First-principles data

Calculations on Ga₃Hf₂Zr (Cmmm) with DFT (PBEsol) yield a ΔH_f of -0.49 eV atom⁻¹.
Calculations on CuPRu (F4̄3m) with hybrid DFT (HSE06) yield a ΔH_f of -0.30 eV atom⁻¹.
Calculations on Hf₂SbW (P4/mmm) with rVV10 yield a ΔH_f of -0.10 eV atom⁻¹.
With MS0, we obtain for MgS₃Zn₂ (R3m) a ΔH_f of -1.08 eV atom⁻¹.